Compound, Space group, System, Method, Remark, Result
an interstitial H2 molecule in amorphous InGaZnO4, -, mean over sites beside voids, r2SCAN + transition-state theory, a learned potential made the glass; not checked against measurements, "log10 of the per-second rate, lowest barrier, for H2 → metal-site H + hydroxyl at charge 0 and 100 °C 6.1; log10 of the per-second rate, lowest barrier, for H2 → metal-site H + hydroxyl at charge 0 and 250 °C 7.8; log10 of the per-second rate, lowest barrier, for H2 → metal-site H + hydroxyl at charge 0 and 400 °C 8.7"
4H-SiC, #186, "S at the C position (S(C)), 4H structure, h site of the C sublattice, defect charge +2, scattering by free carriers omitted, mean over directions", PBEsol (partly with r2SCAN force constants) + T-matrix and Boltzmann transport, the same calculation in r2SCAN missed its lab check on dopants that give free carriers; the defect's scattering is probably a little low, lattice thermal conductivity at 300 K for a defect concentration of 1 × 10¹⁷ cm⁻³ 425 W/(m·K); lattice thermal conductivity at 300 K for a defect concentration of 1 × 10¹⁸ cm⁻³ 421 W/(m·K); lattice thermal conductivity at 300 K for a defect concentration of 1 × 10¹⁹ cm⁻³ 388 W/(m·K); lattice thermal conductivity (LTC) with 1 × 10^20 defects/cm^3 at T = 300 K 271 W/(m·K); lattice thermal conductivity (LTC) with 1 × 10^21 defects/cm^3 at T = 300 K 135 W/(m·K)
amorphous In-Ga mixed oxide with a molar In-to-Ga ratio of 1:2, -, "O atom (neighbours Ga at 1.89 Å (which has 5 O), Ga at 1.93 Å (5 O), In at 2.05 Å (4 O); 3.0 Å from the defect) at an O vacancy holding two H (charge 0; as two H on metals; the missing O was bonded to 1 In and 2 Ga; nearest metals Ga at 1.9 Å, In at 2.4 Å, In at 3.1 Å, Ga at 3.3 Å and Ga at 3.4 Å)", HSE06 on r2SCAN geometries, such values missed their lab check; a learned potential made the glass; includes a lasting rearrangement of the glass, NQCC C_Q for ¹⁷O 3.33 MHz; quadrupole asymmetry parameter η 0.40
CH3CCHCCH2(ads) → CH2CCHCCH2(ads) + H(ads) on NiAl(110) with mixed Al/Ni termination, -, -, RPBE//rev-vdW-DF2, not checked against measurements, ΔE_rxn (species adsorbed separately) 0.30 eV
amorphous In-Ga-Zn-O (In:Ga:Zn = 1:3:2), -, "Ga atom (neighbours O at 1.81, 1.83 and 1.84 Å; H at 1.68 Å; nearest metal Ga at 2.86 Å; 1.68 Å from the defect) at an O vacancy holding two H (charge +2; as one H on metal and a hydroxyl; the missing O was bonded to 2 Ga and 1 Zn; nearest metals Ga at 1.9 Å, Ga at 2.0 Å, Zn at 2.9 Å, Ga at 3.3 Å and Ga at 3.3 Å)", r2SCAN meta-GGA, such values missed their lab check; a learned potential made the glass, nuclear quadrupole coupling constant C_Q of ⁷¹Ga 13.8 MHz; quadrupole asymmetry parameter η 0.80
alpha-quartz SiO2, P3221, "interstitial Pt, net spin 0 μB at charge 0 and 1 μB at charge -1", DD-r2SCAN, one charge is never the lowest (negative U); one vibration describes it poorly; such values missed their lab check, dimensionless Huang–Rhys coupling constant S for the defect relaxing in charge state 0 from its charge -1 geometry 130; effective vibrational energy ħΩ of the charge 0 state along the 0/-1 configuration coordinate 14 meV; dimensionless Huang–Rhys coupling constant S for the defect relaxing in charge state -1 from its charge 0 geometry 170; effective vibrational energy ħΩ of the charge -1 state along the 0/-1 configuration coordinate 12 meV; emission FWHM at 0 K for hole capture in charge state -1 0.54 eV
[WOF2(OH)(H2O)2] in aqueous solution, -, "spin-1/2, in a distorted octahedral environment", ωB97M-V/SMD//B3LYP-D4 with no outer waters, -, HOMO level -7.973 eV; E(LUMO) (may correspond to a diffuse state) 0.634 eV; implicit-solvent free energy of solvation -199.3 kJ mol⁻¹; dipole moment 15.98 D
amorphous In-Ga mixed oxide with a molar In-to-Ga ratio of 2:1, -, "O atom (bonded to 2 In and 1 Ga; to 3 In and 1 Ga without the defect; 1.81 Å from the defect) at interstitial H (charge +1; as a hydroxyl; nearest metals Ga at 2.4 Å, In at 2.4 Å, Ga at 2.6 Å, Ga at 2.6 Å and In at 2.8 Å)", HSE06 on r2SCAN geometries, such values missed their lab check; a learned potential made the glass; includes a lasting rearrangement of the glass, NQCC C_Q for ¹⁷O -3.30 MHz